{"formula": "ThZr3Pt4", "sg": "Pmc21", "xc": "r2SCAN meta-GGA", "calculated band gap [eV]": 0.00}
{"formula": "Rb3Sb2I6Br3", "sg": "P-3m1, No. 164", "xc": "r2SCAN+rVV10", "calculated band gap [eV]": 1.57}